Calculated properties

[RPBE//rev-vdW-DF2] the reaction COH* → CO* + H* on Ir(211): activation barrier from the adsorbed reactant = 0.61 eV
[harmonic transition-state theory on r²SCAN+rVV10//rev-vdW-DF2] dissociation of adsorbed CH2C(O)CHNCH2O into adsorbed CH2NCHC(CH2)O and O on Cu(111) (remark: the same calculation in rev-vdW-DF2 missed its lab check on barriers): log10 of the forward rate constant in s⁻¹ (200 °C) = 4.8, log10 of the forward rate constant in s⁻¹ (300 °C) = 6.1, log10 of the forward rate constant in s⁻¹ (400 °C) = 7.1, log10 of the backward rate constant in s⁻¹ (300 °C, per site at unit coverages) = 9.4
[r²SCAN ΔSCF on r²SCAN+rVV10 geometries] fluorine-passivated Si(100)-2×1 surface with a single F on every dimer atom, O atom (in OH; bonded to H, and to Si of the surface; accepting an H bond from O) of reacted H2O2 (split into 2 × OH (on Si)), coverage = 0.85/nm2 (remark: other products may be lower): core-level O 1s binding energy (from the vacuum level of the adsorbate-free surface, calibrated to one measured line) = 539.27 eV
[PBEsol on HSE06 geometries] o-HfO2 (No. 29), O-site vacancy (VO), charge +1, spin 1/2, on the O site with 3 Hf at a mean 2.10 Å, about C1 symmetry, nucleus: O with 3 Hf at 2.05 to 2.14 Å, 3.24 Å from the atom with the most spin, mean of 2 alike (remark: the electron may be partly the host's own): isotropic ¹⁷O hyperfine coupling a = -10.9 MHz, axial ¹⁷O hyperfine coupling b (A∥ = a + 2b) = -3.26 MHz, quadrupole coupling eQVzz/h of ¹⁷O = 0.98 MHz, net spin on the atom (in its Voronoi cell) = 0.047 electrons
[HISS + transition-state theory with r²SCAN prefactors] hydrogen interstitial (H_i) in amorphous InGaZnO4, 168-atom cell, configuration 6 (remark: a learned potential made the glass; the activation energy is too high, to judge by measurements): log10 of the defect's diffusivity in cm²/s (charge +1, at 100 °C) = -19.7, log10 of the defect's diffusivity in cm²/s (charge +1, at 200 °C) = -15.9, log10 of the defect's diffusivity in cm²/s (charge +1, at 300 °C) = -13.4, log10 of the defect's diffusivity in cm²/s (charge +1, at 400 °C) = -11.6
[ωB97M-V/C-PCM//B3LYP-D4] aqueous cleavage of the Al-O bond of [Al(OH)3-OSi(OH)3]⁻ (a cluster model of a silicate of Al) by acid hydrolysis with H3O⁺, 3 extra explicit H2O, [etchant] = 1 M, hydrolysis pathway (remark: this method missed its lab check; includes the metal's uptake of water; the metal may hold too few waters; forms with a further bridge, which can be much lower, were left out): Gibbs energy of the reactant complex relative to the separated reactants (25 °C) = -36.7 kJ/mol, Gibbs energy of the transition state relative to the separated reactants (Al-O breaks, 25 °C) = 7.3 kJ/mol, Gibbs energy of the product complex relative to the separated reactants (25 °C) = -10.8 kJ/mol
[optB88-vdW//rev-vdW-DF2] reaction MoOF4(g) + 2/9 (CH3)3CNH2(g) → Mo(s) + 7/9 CF2O(g) + 1/9 CO2(g) + 1/9 N2(g) + 22/9 HF(g) (remark: this method missed its lab check, putting depositions too far uphill): electronic reaction energy = 3.54 eV, reaction free energy with each gas at 1 bar (200 °C) = 2.00 eV, reaction free energy with each gas at 1 bar (300 °C) = 1.70 eV, reaction free energy with each gas at 1 bar (400 °C) = 1.40 eV
[r²SCAN+rVV10] initially bare Ni(100), after adsorbing 8.3 N per nm², 0.96 nm² cell (remark: its electronic state is in doubt): number of broken back bonds in the cell = 0.0
[ωB97M-V//ωB97X-D3(BJ)] dissociation of SF4Cl into SF3Cl and F in the gas phase (remark: not checked against measurements): bond dissociation energy at 0 K = 1.82 eV
[r²SCAN on r²SCAN+rVV10 geometries] organosilicate glass (SiCOH) with CH2 as a quarter of its bridges (modelled as Si32C16O48H32), reaction Si-C + H2 → Si-H + H-C of one molecule with one Si-C bond, at one 1.87 Å bond picked as typical, with the attacked Si bonded to 1 O and 3 C, and the leaving C to 2 H and 2 Si at angles of 109°, 110° and 116° to the bond (remark: the same calculation in r2SCAN+rVV10 missed its lab check on reaction energies; the glass is a bond-switching model): reaction energy (from the free gas and the empty glass, negative if favourable) = 0.45 eV
[r2SCAN] antipolar orthorhombic (Pbca) HfO2 with Co on 9.38% of the cation sites and compensating vacancies on 4.69% of the O sites, stress-free, one quasi-random Hf29Co3O61 cell (remark: not checked against measurements): energy relative to the polar Pca21 phase = -11.8 meV per formula unit
[r2SCAN] AuAl2 (No. 225), CaF2 prototype, tensile axis ∥ [100], all other σij = 0 (remark: past the first instability in r2SCAN): volume change (at 32.5% tensile strain) = 10.4 %, volume change (at 35% tensile strain) = 11.5 %, volume change (at 37.5% tensile strain) = 12.5 %, volume change (at 40% tensile strain) = 13.3 %
[r2SCAN] N segregated to the coincidence interface between Ru(0001) and Ta-terminated TaN(0001) in the WC structure, preferred site, area per solute 1.01 nm², surface cell ratio 16:13, relative rotation 13.9°, residual TaN strain 2.2% / 2.2% (remark: an idealized interface, with no sites tried inside the TaN): shortest N-Ru distance from the solute = 2.09 Å, shortest N-Ta distance from the solute = 2.17 Å, Bader charge of the N solute = -1.46 e, Voronoi volume of the N solute = 10.4 Å³
[rev-vdW-DF2] NH3 on EtCp-precovered Ru(0001) (1.9 EtCp/nm²), lateral cell area: 1.59 nm²: net Bader charge on the adsorbate = 0.11 e, work function change on adsorption = -0.24 eV, highest harmonic wavenumber of the adsorbate = 3439 cm-1
[optB88-vdW//r²SCAN+rVV10] methylated amorphous SiO2 (a model of SiOCH), with 2.8 Si-CH3 and 1.4 OH per nm², reaction C4H10O3P* + H2O → BuPO3H2 + OH* at a full inhibitor layer of butylphosphonic acid (bound by BuPO3H2 + OH* → PC4H10O3* + H2O; 0.7 per nm²), 1.45 nm² cell (remark: r2SCAN+rVV10 missed its lab check on layers' densities and losses; one patch of a glass that a learned potential made; the slab may have a lower form): reaction energy (from the separated reactants to the separated products) = 0.73 eV
[r²SCAN with semicore states] amorphous 2:1:1 indium-gallium-zinc oxide, O atom (bonded to 2 In and 2 Ga at 1.89 to 2.45 Å), defect-free, melt-quenched sample 3 (remark: such values missed their lab check; a learned potential made the glass): quadrupole coupling C_Q of ¹⁷O = 3.15 MHz
[RPBE] Al replacing Si at the commensurate interface of B20 CoSi(001) with O-terminated α-quartz SiO2(0001), 1 solute per 1.54 nm², 8:7 surface unit cell match, twist angle 0°, SiO2 strain 2.9% and 1.8% (remark: the same calculation in r2SCAN missed its lab check; an idealized interface, with no sites tried inside the SiO2; the partner has distorted; the host has moments that may be an artifact; the interface was relaxed in a higher electronic state; the conductor would break within itself first; the fracture surfaces are metastable; the bare oxygen-rich face may have a lower form): Rice-Wang change in the work of separation per solute atom (negative if embrittling) (solute on the CoSi fracture surface) = 0.52 eV
[transition-state theory on r²SCAN+rVV10] clean AlN(0001)-(2×2) surface with Al adatoms, reaction NH3(g) → NH2* + H* (dissociative adsorption; NH2 goes to the Al rest atom and H to the Al adatom) at an adatom and the nearest rest atom (bare Al and bare Al), lateral cell size 1.00 nm² (remark: this method missed its lab check on barriers): log10 of the rate constant of crossing the barrier in s⁻¹ (from the adsorbed state, 1100 °C) = 10.0, log10 of the rate constant of crossing the barrier in s⁻¹ (from the adsorbed state, 1350 °C) = 10.5, log10 of the rate constant of crossing the barrier in s⁻¹ (from the adsorbed state, 1600 °C) = 10.9
[r2SCAN] interstitial O2 in a-InGaZnO with In:Ga:Zn = 4:2:3, at a site beside a void where it rests at charge 0 as a triplet O2 molecule, with O bonded to In at 2.51 Å, In at 2.64 Å, and O bonded to no metal (remark: a learned potential made the glass; not checked against measurements, and a related check on crystals missed; one site in one model): transition level below conduction band (0/-2) = 0.24 eV, transition level below conduction band (0/-1) = 0.48 eV, transition level below conduction band (-1/-2) = 0.01 eV
[HSE06 on r²SCAN geometries] amorphous gallium-zinc oxide (1:1 Ga:Zn), Zn atom (bonded to 5 O; 3.43 Å from the defect) at interstitial H (charge -1; as a hydroxyl; nearest metals Ga at 2.2 Å, Ga at 2.4 Å, Zn at 2.4 Å, Zn at 2.6 Å and Zn at 2.7 Å) (remark: such values missed their lab check; a learned potential made the glass; metals trap two of the electrons, and in HSE06 such forms are almost never as stable as charge +1; includes a lasting rearrangement of the glass): quadrupole coupling C_Q of ⁶⁷Zn = 12.0 MHz
[r2SCAN] an O vacancy holding one H in amorphous In-Ga-Zn oxide (In:Ga:Zn = 2:1:3), charge -1, with H bonded to Zn at 1.65 Å, Zn at 1.68 Å, and 2.50 Å from the nearest O (remark: a learned potential made the glass; this method's wavenumbers just missed their lab check): highest harmonic wavenumber of H = 1462 cm-1, Bader charge of H = -0.45 e
[RPBE//rev-vdW-DF2] reaction AlH2(acac)* → AlH(acac)* + H* on Al/Rh-terminated RhAl(110), acac: acetylacetonate (remark: this method puts whole depositions too far uphill): reaction energy (each species adsorbed separately) = -0.03 eV
[scalar-relativistic Hartree-Fock] pair of neutral Zn and Os atoms in vacuum, most stable electronic state found within the spin-unrestricted approach (remark: unlike r2SCAN's): net number of unpaired spins (1.5 Å apart) = 4, net number of unpaired spins (1.6 Å apart) = 4
[B2GP-PLYP-D3(BJ)//ωB97X-D3(BJ)] gas-phase dissociative electron attachment e⁻ + MnCp(NH2) → Mn(NH2) + Cp⁻ (remark: not checked against measurements; a ground state's spin is unsure): thermochemical threshold energy at 0 K = 1.60 eV
[HSE06] wurtzite GaN (No. 186), Li replacing Ga (LiGa), total spin moment of 1 μB in the -1 charge state and 0 μB in the -2 charge state: mass-weighted displacement ΔQ between the charge states (-1/-2) = 1.80 amu^½ Å, largest displacement of an atom between the charge states (-1/-2) = 0.24 Å
[r²SCAN ΔSCF] C (Fd-3m), In on C's site, charge -1, atom: C with 3 C at 1.49 Å and 1 In at 1.90 Å, 1.9 Å from the defect (remark: such values missed their lab check): core-level C 1s binding-energy shift (relative to the perfect crystal) = -3.03 eV, initial-state part of the C 1s shift (relative to the perfect crystal) = -2.93 eV, final-state (screening) part of the C 1s shift (relative to the perfect crystal) = -0.10 eV
[ωB97M-V//ωB97X-D3(BJ)] bond cleavage in gaseous SiBrI⁻ yielding SiBr⁻ and a neutral I atom (remark: not checked against measurements): dissociation energy at 0 K = 3.18 eV
[ωB97M-V/SMD//B3LYP-D4] second intermediate species in hydrolytic Si–N bond scission aided by H3PO4 in Si(NHSiH3)3-NH2 (a molecular model of silicon nitride) in aqueous medium, 3 further explicit waters, etchant at 1 mol/L, associative path; at this point: adduct: Si-N Wiberg bond order (bond to the leaving group) = 0.41, intrinsic atomic orbital charge on the central Si = 1.72 e, intrinsic atomic orbital charge on the leaving N = -0.76 e, Si-O Wiberg bond order (new bond) = 0.54
[LAK on r²SCAN geometries] amorphous 2:2:1 indium-gallium-zinc oxide, O atom (bonded to 1 In and 2 Ga at 1.80 to 2.15 Å), defect-free, melt-quenched sample 5 (remark: such values missed their lab check; a learned potential made the glass): quadrupole coupling C_Q of ¹⁷O = 4.74 MHz
[LC-ωPBE-D3(BJ)/SMD//B3LYP-D4] Si–O bond cleavage in Si(OCH3)2(CH2CH2CH3)-OCH3 via acid hydrolysis with H3O⁺ in water, explicit solvation by 3 further H2O, 1 mol dm⁻³ etchant, by an associative mechanism (remark: this method missed its lab check; probably too high, as the hydronium must stay beside the bond): Gibbs energy barrier at 25 °C (largest rise from the reactants or any minimum reached first) = 88.8 kJ/mol, log10 of the Eyring rate per bond in s⁻¹ (25 °C, 1 mol/L of etchant) = -2.8
[r2SCAN] amorphous indium-gallium oxide (1:1 In:Ga), In atom (bonded to 6 O at 2.11 to 2.28 Å), defect-free, melt-quenched sample 3 (remark: such values missed their lab check, which had only other elements; a learned potential made the glass): quadrupole coupling C_Q of ¹¹⁵In = 75 MHz, field-gradient asymmetry η = 0.89
[r²SCAN ΔSCF on r²SCAN+rVV10 geometries] NH2/NH-terminated β-Si3N4(0001) with 6.0 NH2 nm⁻² and 6.0 NH nm⁻², Hf atom (in C6H18HfN3; bonded to 3 N, and to 2 N of the surface) of the adsorbed product of the step N-H* + HfCp(NMe2)3 → N-Hf(NMe2)3* + CpH, coverage = 0.67/nm2 (remark: not checked against measurements; the product may have lower forms; less sure for a transition metal in a compound): core-level Hf 4f7/2 binding-energy shift (relative to Hf bonded to 3 N and 5 C in gaseous HfCp(NMe2)3) = -1.28 eV, initial-state part of the Hf 4f7/2 shift (relative to Hf bonded to 3 N and 5 C in gaseous HfCp(NMe2)3) = -0.53 eV, final-state (screening) part of the Hf 4f7/2 shift (relative to Hf bonded to 3 N and 5 C in gaseous HfCp(NMe2)3) = -0.75 eV